Simulation summary

Crystal & Space group & Case & Functional & Remark & Result \\
\hline
Re(0001) with its terrace covered by 3.8 Br per nm² & - & etch step *ReBr3 + *Br → ReBr4(g) (the Re is an adatom, and takes Br from the terrace), 1.05 nm² cell & r2SCAN+rVV10 & not checked against measurements; a structure isn't fully relaxed; other bonds change too; the saddle covers only part of the step & activation energy of the reverse reaction, measured from an intermediate 1.01 eV \\
heavily vanadium-doped 3C-SiC (F-43m, doping concentration 1.5×10²¹ cm⁻³, 3.12% Si-site substitution) & - & periodic array of neutral dopants, at the undoped r2SCAN lattice, site symmetry -42m, no spin-orbit coupling & HSE06 on r2SCAN geometries & not checked against measurements; another form is close in energy, and other methods may prefer it & mean position of the second-lowest minority-spin-channel V-d state in the conduction band with respect to the valence-band top 3.63 eV; lowest energy of the second-lowest minority-spin V-d-like band in the conduction band above the valence band maximum 3.63 eV; upper limit of the second-lowest minority-spin vanadium d level inside the conduction band, above the VBM 3.63 eV; occupation of the second-lowest V-d state within the conduction band (minority-spin channel) 0.0 %; V-projected weight of the second-lowest minority-spin V d level in the conduction band 80 % \\
zinc-blende InP & F-43m & Cr on In's site, neutral, 3 unpaired electrons, 1e20 defects/cm³ & PBEsol (partly with r2SCAN force constants) + T-matrix and Boltzmann transport & the same calculation in r2SCAN missed its lab check; leaves out scattering by the defect's spin or reorientation; rough, as its electronic state depends on the k-points; sensitive to a small gap between the defect's levels & lattice thermal conductivity κL at 300 K in the mass-only approximation for defect scattering 33.9 W/(m K); lattice thermal conductivity κL at 300 K including only the force-constant perturbation of the defect 13.2 W/(m K) \\
amorphous mixed oxide of indium, gallium and zinc in the atomic proportions 3:2:1 & - & O atom (bonded to 1 In and 2 Ga; 2.72 Å from the defect) at an O vacancy holding one H (charge -1; as H on metal; the missing O was bonded to 2 In and 1 Ga; nearest metals Ga at 1.7 Å, In at 1.8 Å, In at 2.2 Å, Ga at 3.1 Å and Ga at 3.4 Å) & HSE06 on r2SCAN geometries & such values missed their lab check; a learned potential made the glass; it may ionize in a larger cell; metals trap two of the electrons, and in HSE06 such forms are almost never as stable as charge +1 & NQCC C_Q for ¹⁷O 5.96 MHz \\
amorphous In-Ga oxide (In:Ga = 2:1) & - & In atom (bonded to 4 O and 1 H; to 5 O without the defect; 1.94 Å from the defect) at interstitial H (charge -1; as H on metal; nearest metals In at 1.9 Å, In at 1.9 Å, Ga at 2.3 Å, In at 3.2 Å and Ga at 3.3 Å) & DFT-r2SCAN & such values missed their lab check, which had only other elements; a learned potential made the glass; usually not the lowest form at this charge & nuclear quadrupole interaction constant C_Q(¹¹⁵In) 287 MHz; asymmetry parameter of the nuclear quadrupole interaction 0.65 \\
clean TiN(100) surface & - & surface Ti atom (bonded to 5 N, and to C of the adsorbate; 0.1 Å below the adsorbate-free surface's top heavy atom) beside intact adsorbed MgCp2, coverage 0.86 per nm² & r2SCAN+rVV10 & partly dissociated, with a bond stretched by over 18% & shortest Ti–N bond length 2.04 angstrom; longest Ti–N bond length 2.14 angstrom; interatomic distance of the Ti-C bond (substrate to adsorbate) 2.73 angstrom \\
lone niobium adatom on suspended monolayer 1H-MoSe2 with one oxygen dopant replacing an Se atom of the upper face & - & at its deepest site & r2SCAN+rVV10 & at its deepest site the atom has taken the place of one Mo, which it pushed off; a lower state that displaces an atom of the sheet isn't counted & shortest Nb–Mo interatomic distance 2.55 angstrom \\
ZrO2 on Si(001) with an interfacial SiO2 layer & - & Zr atom (bonded to 1 H at 1.83 Å and 4 O at 1.97 to 2.18 Å; bonded to the added H; 1.1 Å into the amorphous SiO2 from the SiO2/ZrO2 interface nearest the channel's upper face) at interstitial H (charge -1; 2.7 Å into the amorphous SiO2 from the SiO2/ZrO2 interface nearest the channel's upper face) in a stack & DFT-HSE06 & one small model of the interface & IAO atomic charge of zirconium in the electronic ground state 1.56 e \\